Calculated properties

Compound, Symmetry, Case, Functional, Result, measured
LuCsS2, P63/mmc, -, GGA-PBE, magnetic moment 0.00 μB per atom, -
Nb2Se, C2/m, -, r²SCAN, magnetic moment 0.00 μB per atom, -
BeSiO3, Aem2, -, HSE06, static dielectric constant 5.0, -
cattierite (cobalt disulphide), -, -, r²SCAN, highest magnetic moment on any atom 1.05 Bohr magnetons; saturation magnetic polarisation J_s 0.28 T; spin polarization ratio at the Fermi energy (absolute value) 100 %; energy of the lowest non-ferromagnetic order relative to the ferromagnetic state 68 meV per magnetic atom, "ordered moment 0.9 μB (pyrite type, for Co, neutron diffraction and NMR), saturation moment per atom 0.27 μB (pyrite, given as unpaired electrons per Co, saturation magnetization)"
SrHf4O9, I-4, -, r²SCAN, ρ_calc 9.18 g/cm3; energy relative to competing phases 131 meV/atom; crystal binding energy relative to isolated atoms 7.39 eV/atom, -
TcEuH8, I4mm, -, r²SCAN, ρ_calc 4.83 g/cm3; energy relative to competing phases 54 meV/atom; crystal binding energy relative to isolated atoms 2.93 eV/atom; density of states at the Fermi energy 0.23 per eV per atom, -
RhEu2Si, Amm2, -, GGA-PBE, magnetic moment 3.50 μB per atom, -
orthorhombic perovskite barium hafnium sulfide, -, -, GGA-PBE, ρ_calc 5.55 g/cm3; energy relative to competing phases -16 meV/atom; crystal binding energy relative to isolated atoms 5.35 eV/atom, -
TiFeLi2O4, Cm, -, "r2SCAN linear response, Monte Carlo", T_N (linear response) 157 K, -
Fe2ZrP2, Pnma, without spin polarization, r²SCAN, volume per atom 12.6 Å^3/atom, -
FeYC2, Amm2, -, r²SCAN, enthalpy of formation -0.28 eV/atom, -
RhRbTe3, P63/mmc, -, r2SCAN+rVV10, enthalpy of formation -0.49 eV/atom, -